DFT results

## InGa4PSb4 (R3m), (11-20) surface, 4.3 Å film
hybrid DFT (HSE06) results
computed smallest direct gap: 2.001 eV

## AuCaPSr (Cm, monoclinic)
r2SCAN+rVV10 results
volume: 28.9 Å³/atom